DFT results

Boltzmann equation in PET-MAD (on a structure that the potential relaxed and DFT didn't) run on HgZrAs2O8 (space group I-4), temperature: 300 finished: Λ at κ_cum/κ_L = 0.5 (MLP-based phonon BTE, 300 K) = 19.3 nm
HSE06+D3 run on Lu2CBr2 (space group P-3m1, trigonal) finished: calculated VBM–CBM gap = 1.54 eV
r2SCAN with the coupling to phonons run on NaCaPdH6 (space group F-43m) finished: electronic specific heat coefficient γ calculated with r2SCAN = 4.78 mJ/(mol K²)
r2SCAN+rVV10 run on TiSn2O4 (space group P42/mbc, tetragonal) finished: electron band mass = 2.03 m_0